Computed values

Task: estimate the TM result for a (10-10) film of MgLaPd2Ge2 (about 8 Å thick (on the ordered crystal's own axes), with Ag for the outermost Pd).
Answer: work function Φ 4.35 eV

Task: estimate the r2SCAN meta-GGA result for the (110) surface of LaAu2 (Imma) (9.8 Å film).
Answer: work function Φ 3.33 eV

Task: estimate the r2SCAN meta-GGA result for a (110) thin film of Sr2PdCuAs4 (ca. 8 Å thick, in the ordered crystal's own setting, outermost Pd sites occupied by Co).
Answer: work function Φ 3.74 eV

Q: What does DFT (PBEsol) give for the (100) surface of PdAu2Sn6 (C2/m) (20.2 Å film)?
A: The work function Φ is 4.37 eV.